Simulation summary

RPBE predicts that an O vacancy near the SiO2/Al0.25Ga0.75N interface, polar faces of Al0.25Ga0.75N (3.0 Å into the amorphous SiO2 from interface 1, the metal face, (0001), of Al0.25Ga0.75N against SiO2, total charge 0, reaction: Si-Si + a free H atom → Si• + H-Si, or a bridge of H) (remark: one path at one site in one model; not checked against measurements) has an initial-state energy vs. neutral site plus a gas-phase H atom of 0.16 eV, an E_TS vs. neutral site + free H atom of 0.43 eV and a final-state energy relative to the neutral site and a free H atom of -0.53 eV.